crystal; theory; remark; result
a-Al0.8Si0.2O1.6/GaN heterojunction; r2SCAN with hybrid band edges; "a learned potential made the glass; this method failed a lab check: barrier for electrons"; conduction-edge offset (insulator relative to the semiconductor) 3.17 eV
cubic Nb3Au (100) on top of cubic MgS (100), lattice match 2; r2SCAN+rVV10 with HSE06 band edges; this method failed a lab check: a barrier's change between two metals on one substrate; "n-SBH 0.975 eV; p-SBH 2.86 eV"
Pb (111) on a CaO (001) substrate; r2SCAN+rVV10 with HSE06 band edges; -; n-SBH 2.96 eV
cubic TmTl (111) on top of tetragonal CuPN2 (100); r2SCAN+rVV10 with HSE06 band edges; "this method failed a lab check: a barrier's change between two metals on one substrate; 4f levels left out"; "n-SBH 2.11 eV; p-SBH 1.18 eV"
P63/mmc Ti2AlN(0001) on R-3m Ba3V2O8(0001); r2SCAN+rVV10 with HSE06 band edges; this method failed a lab check: a barrier's change between two metals on one substrate; "n-SBH 0.474 eV; p-SBH 4.87 eV"
Ti3C2Cl2–ML MoSSe (S side down) interface; r2SCAN+rVV10 with HSE06 band edges; this method failed a lab check: a barrier's change between two contacts, against spectra; "n-SBH 0.321 eV; p-SBH 1.63 eV"
P-3m1 TiTe2(0001) on P-4m2 AlGaAs2(112) [zincblende (110)]; r2SCAN+rVV10 with HSE06 band edges; this method failed a lab check: a barrier's change between two metals on one substrate; "n-SBH 1.19 eV; p-SBH 0.564 eV"
hexagonal Sr (0001) on top of trigonal Li2CeN2 (0001); r2SCAN+rVV10 with HSE06 band edges; this method failed a lab check: a barrier's change between two metals on one substrate; "n-SBH 1.30 eV; p-SBH 1.37 eV"